rutile SnO2 [P42/mnm, no. 136], Fe on the Sn site, charge +1, spin 3/2, about D2h symmetry, nucleus: Sn with 6 O at 2.05 to 2.12 Å, 3.69 Å from the atom with the most spin, mean of 4 alike by HSE06 (remark: the ground state is unsure; the isotropic part lacks core polarization) → Fermi contact term of the ¹¹⁹Sn hyperfine interaction -24.8 MHz, axial hyperfine parameter b(¹¹⁹Sn) in A∥ = a + 2b -0.75 MHz